DFT results

| Crystal | Space group | Case | Method | Surface energy γ [J/m²] |
|---|---|---|---|---|
| CdMgSSe | P3m1 | (11-20)-oriented surface, d_slab = 8.4 Å | DFT (PBE) | 0.33 |
| Sc2GaN3 | Immm | (010) surface, 8.9 Å film | DFT (PBEsol) | 1.08 |